Q: What does DFT-r2SCAN give for a Ga atom (bonded to 4 O; 3.97 Å from the defect) at an O vacancy holding two H (charge 0; as two H on metals; the missing O was bonded to 2 In and 2 Zn; nearest metals Zn at 2.1 Å, In at 2.2 Å, Zn at 2.6 Å, In at 3.2 Å and Ga at 3.4 Å) in amorphous InGaZnO4 of low density (5.24 g/cm³) (remark: such values missed their lab check; a learned potential made the glass; includes a lasting rearrangement of the glass)?
A: The ⁷¹Ga C_Q is 20.1 MHz and the η (EFG) is 0.87.